First-principles data

| Formula | Case | Method | Remark | Fermi-referenced Co 2p3/2 XPS binding energy calibrated to a single measured peak [eV] |
|---|---|---|---|---|
| bare Co(0001) | surface Co atom (bonded to 9 Co, and to O of the adsorbate; 0.1 Å above the adsorbate-free surface's top heavy atom; one of 3 alike) beside intact adsorbed O2, coverage 1.19 per nm² | r²SCAN ΔSCF on r²SCAN+rVV10 geometries | its calibration, in a metal, may not carry over; at best metastable, as a reacted form is lower; about the mean of a spin-split line | 778.39 |